DFT results

gaseous MoI4, 10 Pa in 100 Pa of N2
functional: unimolecular rate theory on CCSD(T)//PBE0-D3(BJ)
remark: the same calculation in ωB97M-V missed its lab check on main-group rates
upper-limit log10 k_tot (k_tot in s⁻¹), single-step unimolecular dissociation, all channels, 100 °C: -14.2
upper-limit log10 k_tot (k_tot in s⁻¹), single-step unimolecular dissociation, all channels, 200 °C: -8.4
upper-limit log10 k_tot (k_tot in s⁻¹), single-step unimolecular dissociation, all channels, 300 °C: -4.8
upper-limit log10 k_tot (k_tot in s⁻¹), single-step unimolecular dissociation, all channels, 400 °C: -2.3
temperature where the upper bound to the summed rate of one-step unimolecular decomposition pathways equals 0.01 s⁻¹: 415 °C

amorphous Al2O3 with 7.2 OH per 100 Å² of surface, reaction [C11H19O2]* + Mo(CO)6 → [C11H19O2]Mo(CO)5* + CO at a full inhibitor layer of 2,2,6,6-tetramethyl-3,5-heptanedione (enol) (bound by Hthd + OH* → C11H19O2* + H2O; 1.8 per nm²), 1.11 nm² cell, gas at 10 Pa
functional: transition-state theory on r2SCAN+rVV10
remark: not checked against measurements; one patch of a glass that a learned potential made; the slab has a lower form; with estimated vibrations
log10 of the net rate per site in s⁻¹ at 150 °C, ignoring competing reactions: -20.0
log10 of the net rate per site in s⁻¹ at 250 °C, ignoring competing reactions: -16.3
log10 of the net rate per site in s⁻¹ at 350 °C, ignoring competing reactions: -13.7

amorphous mixed oxide of indium, gallium and zinc in the atomic proportions 2:1:2, O atom (bonded to 2 Ga and 1 Zn; 3.09 Å from the defect) at interstitial H (charge -1; as a hydroxyl; nearest metals Zn at 2.5 Å, In at 2.7 Å, Ga at 2.7 Å, Ga at 2.9 Å and Ga at 3.0 Å)
functional: LAK on r2SCAN geometries
remark: such values missed their lab check; a learned potential made the glass; it may ionize in a larger cell; metals trap two of the electrons, and in HSE06 such forms are almost never as stable as charge +1; includes a lasting rearrangement of the glass
¹⁷O C_Q: 4.37 MHz

SiH adsorbed on Rh(111)
functional: RPBE//rev-vdW-DF2
remark: the same calculation in rev-vdW-DF2 missed its lab check
ΔE_form (ref. SiH4(g) and H2(g)): -1.40 eV